| Crystal | Space group | Method | Remark | Result |
|---|---|---|---|---|
| BaAgGe3 | I4mm, tetragonal | PET-OMAD-S (machine-learned potential) | - | c44 35.62 GPa; ν_VRH 0.308; polycrystalline longitudinal sound velocity 3.728 km s⁻¹; shear sound speed (polycrystalline) 1.963 km s⁻¹; Debye temperature derived from elastic moduli 231.9 K |
| SbInSe3 | R3c, rhombohedral | vdW-DF | - | c44 1.21 GPa |
| ordered Rb0.5Na0.5LiS | P4mm, tetragonal | PET-OMat-S (machine-learned potential) | - | c44 7.32 GPa; ν_VRH 0.269; polycrystalline longitudinal sound velocity 4.192 km s⁻¹; shear sound speed (polycrystalline) 2.359 km s⁻¹; Debye temperature derived from elastic moduli 277.4 K |
| RbBrCl2 | P6_3/mmc, hexagonal | LDA | - | c44 -0.74 GPa |
| CaZnAl6 | P4/mmm, tetragonal | MACE-MPA-0 (machine-learned potential) | - | c44 30.34 GPa; ν_VRH 0.304; polycrystalline longitudinal sound velocity 5.728 km s⁻¹; shear sound speed (polycrystalline) 3.037 km s⁻¹; Debye temperature derived from elastic moduli 374.4 K |
| Pb3CdSe2Te2 | R-3m, rhombohedral | GFN1-xTB (tight binding) | - | c44 35.03 GPa; ν_VRH 0.355; polycrystalline longitudinal sound velocity 3.445 km s⁻¹; shear sound speed (polycrystalline) 1.634 km s⁻¹; Debye temperature derived from elastic moduli 180.8 K |
| Mg4PdTl | I422, tetragonal | PET-OMat-S (machine-learned potential) | - | c44 18.17 GPa; ν_VRH 0.389 |
| ScPdSn | F-43m, cubic | GGA-PBEsol | - | c44 32.47 GPa; orientationally averaged unscreened plasma frequency 4.154 eV; bulk resistivity × MFP, directional mean 11.70 10⁻¹⁶ Ω m²; ν_VRH 0.351; polycrystalline longitudinal sound velocity 4.613 km s⁻¹; shear sound speed (polycrystalline) 2.210 km s⁻¹ |
| Y4Ti4Ga3Ge | I4mm, tetragonal | PET-OMat-S (machine-learned potential) | - | c44 39.54 GPa; ν_VRH 0.283; polycrystalline longitudinal sound velocity 4.791 km s⁻¹; shear sound speed (polycrystalline) 2.637 km s⁻¹; Debye temperature derived from elastic moduli 314.2 K |
| Ta4TiN5 | P-6m2, hexagonal | SevenNet-l3i5 (machine-learned potential) | - | c44 155.8 GPa; ν_VRH 0.259; polycrystalline longitudinal sound velocity 6.551 km s⁻¹; shear sound speed (polycrystalline) 3.738 km s⁻¹; Debye temperature derived from elastic moduli 560.0 K |
| Ag2Cu3 | R-3m, rhombohedral | EAM (force field) | - | c44 23.27 GPa; ν_VRH 0.368; polycrystalline longitudinal sound velocity 4.196 km s⁻¹; shear sound speed (polycrystalline) 1.919 km s⁻¹; Debye temperature derived from elastic moduli 259.2 K |
| PtCu2Ga | P4/mmm, tetragonal | MACE-MPA-0 (machine-learned potential) | - | c44 70.99 GPa; ν_VRH 0.353; polycrystalline longitudinal sound velocity 4.398 km s⁻¹; shear sound speed (polycrystalline) 2.096 km s⁻¹; Debye temperature derived from elastic moduli 294.6 K |
| NbSi4C5 | P3m1, trigonal | PET-OMat-S (machine-learned potential) | - | c44 59.87 GPa; ν_VRH 0.271; polycrystalline longitudinal sound velocity 9.322 km s⁻¹; shear sound speed (polycrystalline) 5.225 km s⁻¹; Debye temperature derived from elastic moduli 772.3 K |
| In2Ga5Sb7 | R3m, rhombohedral | GGA-PBEsol | - | c44 23.79 GPa; ν_VRH 0.272; theoretical Vickers hardness (Hv, empirical model) 3.907 GPa; polycrystalline longitudinal sound velocity 3.837 km s⁻¹; shear sound speed (polycrystalline) 2.148 km s⁻¹; Debye temperature derived from elastic moduli 228.4 K |
| InAl5P3Bi3 | P3m1, trigonal | GGA-PBEsol | - | c44 18.06 GPa; ν_VRH 0.318; polycrystalline longitudinal sound velocity 4.030 km s⁻¹; shear sound speed (polycrystalline) 2.082 km s⁻¹; Debye temperature derived from elastic moduli 233.1 K |
| Ga2GeSe | I-42d | PET-MAD-S 1.6 (machine-learned potential) | - | c44 38.54 GPa; ω_max(Γ) of the simulation cell 300.3 cm-1; ν_VRH 0.284; polycrystalline longitudinal sound velocity 4.466 km s⁻¹; shear sound speed (polycrystalline) 2.453 km s⁻¹; Debye temperature derived from elastic moduli 283.3 K |
| PdNi2Al | P4/mmm, tetragonal | PET-OMat-S (machine-learned potential) | - | c44 101.0 GPa; ν_VRH 0.335; polycrystalline longitudinal sound velocity 5.669 km s⁻¹; shear sound speed (polycrystalline) 2.822 km s⁻¹; Debye temperature derived from elastic moduli 406.3 K |
| CuSiAsTe | R3m | SevenNet-0 (machine-learned potential) | - | c44 8.47 GPa; ν_VRH 0.420; polycrystalline longitudinal sound velocity 3.683 km s⁻¹; shear sound speed (polycrystalline) 1.366 km s⁻¹; Debye temperature derived from elastic moduli 160.6 K |
| Ti2AlRh | P4/mmm | MACE-MPA-0 (machine-learned potential) | doubtful: it relaxed to a cell whose proportions differ from the given one's by over 8% | c44 72.28 GPa; ν_VRH 0.391 |
| WPt4Al3 | P4/mmm, tetragonal | PET-OMat-S (machine-learned potential) | - | c44 70.87 GPa; ν_VRH 0.354; polycrystalline longitudinal sound velocity 4.504 km s⁻¹; shear sound speed (polycrystalline) 2.141 km s⁻¹; Debye temperature derived from elastic moduli 291.6 K |
| Fe2Al3 | P-3m1, trigonal | PET-OMat-S (machine-learned potential) | not the ground state | c44 51.64 GPa; ν_VRH 0.272; polycrystalline longitudinal sound velocity 5.715 km s⁻¹; shear sound speed (polycrystalline) 3.200 km s⁻¹; Debye temperature derived from elastic moduli 437.0 K |
| ordered Cd0.6Zn0.4Se0.4Te0.6 | R3m, rhombohedral | GGA-PBEsol | - | c44 14.81 GPa; ν_VRH 0.339; polycrystalline longitudinal sound velocity 3.502 km s⁻¹; shear sound speed (polycrystalline) 1.729 km s⁻¹; Debye temperature derived from elastic moduli 187.6 K |
| KIrF6 (potassium hexafluoroiridate(V)) | R-3m, rhombohedral | GGA-PBEsol | - | c44 5.87 GPa; highest spin moment of any atom 0.989 μB; ν_VRH 0.332; polycrystalline longitudinal sound velocity 2.322 km s⁻¹; shear sound speed (polycrystalline) 1.166 km s⁻¹; Debye temperature derived from elastic moduli 156.3 K |
| LiLuTe2 | P3m1, trigonal | PET-OMat-S (machine-learned potential) | - | c44 2.41 GPa; ν_VRH 0.365 |